Simulation summary

* bare (0001) face of ruthenium, bis(ethylcyclopentadienyl)ruthenium adsorbed on a full inhibitor layer of (diethylamino)trimethylsilane (bound by SiMe3(NEt2) → SiC7H18N* + ½ H2; 1.9 per nm²), 1.57 nm² supercell, gas pressure 10 Pa: transition-state theory on rev-vdW-DF2//r²SCAN+rVV10 (remark: not checked against measurements; with estimated vibrations) log10 θ$_{mol}$,eq (fractional, non-reactive) at 250 °C -9.9
* bare (110) face of tungsten, reaction [C2H6N]* + Hf(MeCp)2Me2 → Me* + [C2H6N]Hf(MeCp)2Me (Hf(MeCp)2Me2 = dimethylbis(methylcyclopentadienyl)hafnium) at a full inhibitor layer of bis(dimethylamino)dimethylsilane (bound by SiMe2(NMe2)2 → SiC4H12N* + C2H6N*; 1.3 per nm²), surface cell area 1.48 nm²: rev-vdW-DF2//r²SCAN+rVV10 (remark: not checked against measurements; from a constrained structure, not a true saddle) transition-state energy relative to the separated reactants 2.40 eV, barrier height measured from the adsorbed state 2.98 eV
* α-cristobalite SiO2(101) with 4.9 OCH3 per nm², reaction RuO4 → RuO4* (with its Ru=O added across a bond of the surface's Si, which opens), 1.63 nm² cell, gas at 10 Pa: transition-state theory on HSE06-D3(BJ)//r²SCAN+rVV10 (remark: r2SCAN+rVV10 missed its lab check on sticking probabilities; the product can fall back, so it assumes a further step that takes 1 s; the product is barely a minimum; with estimated vibrations) log10(r$_{net}$ / s⁻¹) per site at 150 °C, competing reactions neglected -34.7, log10(r$_{net}$ / s⁻¹) per site at 250 °C, competing reactions neglected -30.6, log10(r$_{net}$ / s⁻¹) per site at 350 °C, competing reactions neglected -27.9, log10(r$_{net}$ / s⁻¹) per site at 450 °C, competing reactions neglected -25.9
* hydroxylated monoclinic HfO2(-111), with 2.3 terminal OH and 2.3 bridging OH per nm², Mo(CO)6 adsorbed, 1.31 nm² cell, gas at 10 Pa: transition-state theory on ωB97M-V//r²SCAN+rVV10 (remark: not checked against measurements) log10 θ$_{mol}$,eq (fractional, non-reactive) at 250 °C -5.3
* clean TiN(100) surface, reaction Ru(chd)(CO)3 → Ru(chd)(CO)2* + CO* (Ru(chd)(CO)3 = tricarbonyl(1,3-cyclohexadiene)ruthenium) at a full inhibitor layer of aniline (bound by aniline → C6H6N* + ½ H2; 4.5 per nm²), 1.78 nm² supercell, gas pressure 10 Pa: transition-state theory on optB88-vdW//r²SCAN+rVV10 (remark: not checked against measurements; from a constrained structure, not a true saddle; the final products' energy is unknown; with estimated vibrations) log10(r$_{net}$ / s⁻¹) per site at 150 °C, competing reactions neglected -50.2, log10(r$_{net}$ / s⁻¹) per site at 250 °C, competing reactions neglected -41.2, log10(r$_{net}$ / s⁻¹) per site at 350 °C, competing reactions neglected -35.0
* bare Cu(111), dicarbonyl(cyclopentadienyl)(ethyl)ruthenium adsorbed on a full inhibitor layer of aniline (bound by aniline → C6H6N* + ½ H2; 5.4 per nm²), 1.48 nm² cell: r²SCAN+rVV10 interatomic distance of the closest molecule–inhibitor hydrogen–hydrogen pair 2.13 angstrom, elevation of the precursor's Ru above the highest non-hydrogen atom of the undisturbed layer 4.0 angstrom, net Bader charge on the adsorbed molecule -0.01 e